DFT results

DFT (PBE) gives Bi substituting for Hf (site 2 of 2) in Hf2GeSiO8 in I-4 (1 in 4) (remark: doubtful) a total spin moment ms of the cell of 0.000 Bohr magnetons and a maximum atom-resolved spin moment of 0.000 Bohr magnetons.
AM05 gives V substituting for Ti in SrTiO3 in Cm (under +0.75% of biaxial strain in the (11-20) plane, 25% V) a total spin moment ms of the cell of 0.987 Bohr magnetons and a maximum atom-resolved spin moment of 0.566 Bohr magnetons.
BLYP+D3(BJ) gives a neutral zinc vacancy defect (VZn) in BCT-zinc monoxide (+3% biaxial strain in the (001) plane, 32-atom supercell) (remark: doubtful: the moment doesn't fit the electron count, so bands are partly filled on this k-mesh) a total spin moment ms of the cell of 1.698 Bohr magnetons and a maximum atom-resolved spin moment of 0.270 Bohr magnetons.
r2SCAN meta-GGA predicts that B substituting for C in beta-K2CO3 in C2/c (12.5% B) has a total spin moment ms of the cell of 1 Bohr magnetons and a maximum atom-resolved spin moment of 0.219 Bohr magnetons.
DFT-LDA predicts that fluorine replacing oxygen (FO) (4-fold site) in NaCu7O4 in C2/m, No. 12 (substitution level 1/8) (remark: doubtful) has a total spin moment ms of the cell of 0.000 Bohr magnetons and a maximum atom-resolved spin moment of 0.000 Bohr magnetons.
DFT (PBEsol) predicts that Ag substituting for Cd in CdAl2HfO6 in P-3m1 (1 in 4) has a total spin moment ms of the cell of 1 Bohr magnetons and a maximum atom-resolved spin moment of 0.444 Bohr magnetons.
DFT (PBEsol) gives a neutral carbon vacancy defect (VC) in ScAlCO in P6_3mc, No. 186 (32-atom simulation cell) (remark: doubtful) a total spin moment ms of the cell of 0.313 Bohr magnetons and a maximum atom-resolved spin moment of 0.049 Bohr magnetons.
rev-vdW-DF2 gives neutral interstitial nitrogen (N_i) in BN (boron nitride) in P-6m2, No. 187 (36-atom simulation cell) a total spin moment ms of the cell of 1 Bohr magnetons and a maximum atom-resolved spin moment of 0.121 Bohr magnetons.
PBE+D3(BJ) predicts that Sb substituting for Se in Ga2SeS in P-6m2 (1 in 8) (remark: doubtful) has a total spin moment ms of the cell of 0.333 Bohr magnetons and a maximum atom-resolved spin moment of 0.073 Bohr magnetons.
WC gives P substituting for O (site 1 of 5) in HfWO5 in Pmc21 (10% P) a total spin moment ms of the cell of 1 Bohr magnetons and a maximum atom-resolved spin moment of 0.402 Bohr magnetons.
WC predicts that nitrogen replacing oxygen (N_O) (3-fold site) in MgV2O6 (magnesium metavanadate) in C2/m, No. 12 (N doping level: 16.7%) has a total spin moment ms of the cell of 1 Bohr magnetons and a maximum atom-resolved spin moment of 0.286 Bohr magnetons.
DFT (PBEsol) predicts that carbon replacing nitrogen (CN) in ScGa2AlN4 in P-42m, No. 111 (C doping level: 25%) has a total spin moment ms of the cell of 1 Bohr magnetons and a maximum atom-resolved spin moment of 0.344 Bohr magnetons.
DFT (PBEsol) gives a neutral Ge vacancy in Mg2SnGeO6 in R3 (40-atom cell) a total spin moment ms of the cell of 4.002 Bohr magnetons and a maximum atom-resolved spin moment of 0.473 Bohr magnetons.
r2SCAN meta-GGA gives Br substituting for Se (next to 1 Cd and 3 Mg) in MgCdSe2 in P63mc (25% Br) (remark: doubtful) a total spin moment ms of the cell of 0.029 Bohr magnetons and a maximum atom-resolved spin moment of 0.003 Bohr magnetons.
DFT-LDA predicts that copper replacing cadmium (CuCd) in CdHgSTe in R3m, No. 160 (substitution level 1/7) (remark: doubtful) has a total spin moment ms of the cell of 0.000 Bohr magnetons and a maximum atom-resolved spin moment of 0.000 Bohr magnetons.
optB88-vdW predicts that antimony replacing tellurium (SbTe) in MoSeTe in P-6m2, No. 187 (substitution level 1/8) (remark: doubtful: the moment doesn't fit the electron count, so bands are partly filled on this k-mesh) has a total spin moment ms of the cell of 0.751 Bohr magnetons and a maximum atom-resolved spin moment of 0.089 Bohr magnetons.
DFT (PBEsol) predicts that indium replacing hafnium (InHf) in yttrium hafnate pyrochlore (substitution level 1/8) has a total spin moment ms of the cell of 0.988 Bohr magnetons and a maximum atom-resolved spin moment of 0.109 Bohr magnetons.
DFT (PBE) gives bismuth replacing germanium (BiGe) in Zn2SiGeAs4 in I-4, No. 82 (substitution level 1/4) (remark: doubtful) a total spin moment ms of the cell of 0.171 Bohr magnetons and a maximum atom-resolved spin moment of 0.012 Bohr magnetons.
DFT (PBEsol) gives arsenic replacing sulfur (AsS) (next to 1 Ca and 3 Cd) in CdHgCa2S4 in P3m1, No. 156 (substitution level 1/16) a total spin moment ms of the cell of 1 Bohr magnetons and a maximum atom-resolved spin moment of 0.379 Bohr magnetons.
PBE+D3(BJ) predicts that neutral antisite tellurium on the indium sublattice (TeIn) (site 1 of 4) in In4Te2SeS in P3m1, No. 156 (32-atom simulation cell) (remark: doubtful: the moment doesn't fit the electron count, so bands are partly filled on this k-mesh) has a total spin moment ms of the cell of 0.790 Bohr magnetons and a maximum atom-resolved spin moment of 0.169 Bohr magnetons.
DFT (PBEsol) predicts that a neutral indium vacancy defect (VIn) in double perovskite caesium silver indium bromide (40-atom simulation cell) (remark: doubtful: the moment doesn't fit the electron count, so bands are partly filled on this k-mesh) has a total spin moment ms of the cell of 1.749 Bohr magnetons and a maximum atom-resolved spin moment of 0.127 Bohr magnetons.
DFT (PBE) gives Fe substituting for Co in CoCO3 in R-3c (1 in 8) (remark: doubtful: the moment doesn't fit the electron count, so bands are partly filled on this k-mesh) a total spin moment ms of the cell of 1.302 Bohr magnetons and a maximum atom-resolved spin moment of 3.698 Bohr magnetons.
SCAN gives titanium replacing zirconium (TiZr) in ZrBr3 (zirconium(III) bromide) in P6_3/mcm, No. 193 (substitution level 1/6) a total spin moment ms of the cell of 0.731 Bohr magnetons and a maximum atom-resolved spin moment of 0.768 Bohr magnetons.
HSE06 hybrid DFT gives a neutral silicon vacancy defect (VSi) in antifluorite dimagnesium silicide (24-atom simulation cell) (remark: doubtful) a total spin moment ms of the cell of 0.250 Bohr magnetons and a maximum atom-resolved spin moment of 0.004 Bohr magnetons.
r2SCAN meta-GGA predicts that a neutral iodine vacancy defect (VI) in CsGeBr2I in Pm, No. 6 (30-atom simulation cell) has a total spin moment ms of the cell of 0.989 Bohr magnetons and a maximum atom-resolved spin moment of 0.202 Bohr magnetons.
DFT (PBEsol) gives Ga substituting for Si in Si2N2O in Cmc21 (1 in 12) (remark: doubtful) a total spin moment ms of the cell of 0.260 Bohr magnetons and a maximum atom-resolved spin moment of 0.030 Bohr magnetons.
DFT-LDA predicts that zinc replacing indium (ZnIn) in InGaO3 in R32, No. 155 (Zn doping level: 12.5%) has a total spin moment ms of the cell of 0.986 Bohr magnetons and a maximum atom-resolved spin moment of 0.093 Bohr magnetons.
PW91 gives Sb substituting for Sn in Co3InSnS2 in R-3m (1 in 4) a total spin moment ms of the cell of 1 Bohr magnetons and a maximum atom-resolved spin moment of 0.109 Bohr magnetons.
DFT (PBEsol) gives tungsten replacing indium (WIn) (site 3 of 3) in ordered In1.5Ga0.5O3 in R3, No. 146 (substitution level 1/12) (remark: doubtful: the moment doesn't fit the electron count, so bands are partly filled on this k-mesh) a total spin moment ms of the cell of 2.016 Bohr magnetons and a maximum atom-resolved spin moment of 0.795 Bohr magnetons.
PBE+D3 gives selenium replacing chlorine (SeCl) in caesium silver indium chloride double perovskite (Se doping level: 16.7%) a total spin moment ms of the cell of 0.979 Bohr magnetons and a maximum atom-resolved spin moment of 0.846 Bohr magnetons.
r2SCAN meta-GGA predicts that silicon replacing nitrogen (SiN) (next to 4 In, 1 Sc and 1 Y) in YScInN3 in I4mm, No. 107 (substitution level 1/15) has a total spin moment ms of the cell of 1 Bohr magnetons and a maximum atom-resolved spin moment of 0.275 Bohr magnetons.
DFT (PBEsol) predicts that a neutral niobium vacancy defect (VNb) in RbNbSe3 in Pm, No. 6 (30-atom simulation cell) (remark: doubtful) has a total spin moment ms of the cell of 0.457 Bohr magnetons and a maximum atom-resolved spin moment of 0.049 Bohr magnetons.